* RhNbO₄ in I4₁md: hybrid DFT (HSE06) calculated electronic band gap 2.52 eV
* Rb2ThSe3 in C2/m: hybrid DFT (HSE06) calculated electronic band gap 3.43 eV